| Crystal | Space group | Method | Remark | Top optical phonon [cm⁻¹] |
|---|---|---|---|---|
| TaCo4Cu | No. 216 | PET-OMat-S (machine-learned potential) | without LO-TO splitting | 394 |